Calculations on the (001) facet of Na3NbSe4 (#217) (film thickness 11.0 Å) with AM05 yield an electron affinity (EA) of 4.23 eV.

With GGA-PBEsol, we obtain for sulfur at the tellurium position (STe) in a sheet of WTe2 (1 out of 24) (remark: doubtful) an electron affinity (EA) of 3.59 eV.

With r²SCAN, we obtain for an isolated sheet of InGeS3 an electron affinity (EA) of 4.74 eV.

With r²SCAN, we obtain for the (100) facet of AuAsO4 (#82) (film thickness 15.1 Å) an electron affinity (EA) of 6.22 eV.

With HSE, we obtain for the (010) facet of MnGa2O4 (#12) (film thickness 4.5 Å) (remark: not the ground state) an electron affinity (EA) of 3.26 eV.

With GGA-PBEsol, we obtain for P substituting for S (site 1 of 3) in a sheet of InAlS3 (1 in 24) (remark: doubtful) an electron affinity (EA) of 5.75 eV.

Calculations on the (010) facet of In3Al2P5 (#8) (film thickness 4.0 Å) with r²SCAN yield an electron affinity (EA) of 3.56 eV.

With r2SCAN+D3(BJ), we obtain for the (11-20) facet of Ca2SF2 (#164) (film thickness 9.7 Å) an electron affinity (EA) of 1.20 eV.

Calculations on the (100) facet of In5GaSb6 (#5) (film thickness 6.8 Å) with r2SCAN+D4 yield an electron affinity (EA) of 4.27 eV.

With r2SCAN+rVV10, we obtain for a sheet of Ge2SeTe (Pmc21) (2 layers) (remark: doubtful: the cells may differ in a second way, such as a distortion that only some of them made, so their differences needn't come from the stated change) an electron affinity (EA) of 3.70 eV.

With HSE, we obtain for the (010) facet of CsHgBrI2 (#11) (film thickness 10.1 Å) an electron affinity (EA) of 3.39 eV.

Calculations on the (100) facet of NaAuI3 (#12) (film thickness 11.0 Å) with mBEEF yield an electron affinity (EA) of 5.36 eV.